DFT results

We ran DFT (r2SCAN) on ZrGe2 on CdZnTe2(001) and found that its interfacial energy is 0.373 J/m².
We ran DFT (r2SCAN) on GaP(001) contacted by Tm and found that its interfacial energy is -3.23 J/m².
We ran DFT (r2SCAN) on TaSi2 on AlGaSb2(001) and found that its interfacial energy is 1.75 J/m².
When ZnSe(110) contacted by HfB2 is calculated with DFT (r2SCAN), the interfacial energy is 1.04 J/m².
When GaSb(001) contacted by TiAl is calculated with DFT (r2SCAN), the interfacial energy is 0.702 J/m².
When InGaP2(110) contacted by Ca is calculated with DFT (r2SCAN), the interfacial energy is -2.95 J/m².
We ran DFT (r2SCAN) on Zr on Si(111) and found that its interfacial energy is -1.34 J/m².
We ran DFT (r2SCAN) on PdGe on Si(111) and found that its interfacial energy is 0.365 J/m².